First-principles data

Q: What does PBEsol give for m-HfO2 (-3% axial strain in the [001] direction)?
A: The conduction-band effective mass is 1.32 m_0.

Task: estimate the vdW-DF-cx result for SrPbTi2O6 (space group P4/mmm) (remark: doubtful).
Answer: conduction-band effective mass 0.61 m_0

Task: estimate the PBE result for LuFeAl2O6 (space group R32) (remark: not the ground state).
Answer: conduction-band effective mass 1.64 m_0

Q: What does LDA give for Sn2S3Se (space group Imm2) (-1.2% uniaxial strain along [100])?
A: The conduction-band effective mass is 0.38 m_0.

Task: estimate the PBE result for MgCdS2 (space group R-3m) (+0.75% equibiaxial strain in (0001)).
Answer: conduction-band effective mass 0.29 m_0

Task: estimate the PW91 result for Al5P2As2Sb (space group I-4m2) (on the lattice of Ga5P2As2Sb).
Answer: conduction-band effective mass 0.36 m_0

Q: What does PBEsol give for CuAlGeSe4 (space group I-4) ((100) plane strained biaxially by +2%, remaining dimensions unchanged)?
A: The conduction-band effective mass is 0.14 m_0.

Q: What does PBEsol give for GeSi2O6 (space group C222) (+3.6% equibiaxial strain in (100))?
A: The conduction-band effective mass is 0.53 m_0.

Task: estimate the LDA result for Sc7InN8 (space group C2/m) (+1.5% axial strain in the [010] direction).
Answer: conduction-band effective mass 0.28 m_0

Task: estimate the LAK result for Al3B4N7 (space group Cm) (at 2 GPa).
Answer: conduction-band effective mass 0.58 m_0

Task: estimate the r²SCAN result for Rb2AuCuO2 (space group C2/m).
Answer: conduction-band effective mass 0.96 m_0

Q: What does PBEsol give for Ca2SbH (space group P-6m2) (at 6 GPa)?
A: The conduction-band effective mass is 1.11 m_0.